{"compound": "cubic HfWCr4", "space_group": "F-43m", "method": "r2SCAN meta-GGA", "permittivity at 633 nm (ε1)": 9.7, "permittivity at 633 nm (ε2)": 50}